{"formula": "aqueous cleavage of the Si-O bond of Si(OH)-O at a corner of the cage Si4O6, whose other corners bear H (a cluster model of SiO2) by OH⁻", "case": "3 extra explicit H2O, [etchant] = 1 M, associative pathway", "xc": "ωB97M-V/SMD//B3LYP-D4", "remark": "this method missed its lab check", "G(reactant complex) − G(separated reactants) at 25 °C [kJ mol⁻¹]": -35.9, "ΔG‡(TS1) relative to separated reactants (Si–O formation + 2 H transfers, 25 °C) [kJ mol⁻¹]": 29.0, "Gibbs free energy of the intermediate (adduct) relative to the separated reactants at 25 °C [kJ mol⁻¹]": -27.3, "Gibbs energy at 25 °C of the second transition state, where the silicon–oxygen bond breaks, referenced to infinitely separated reactants [kJ mol⁻¹]": -19.9, "product-complex free energy at 25 °C, referenced to the free reactants [kJ mol⁻¹]": -92.5}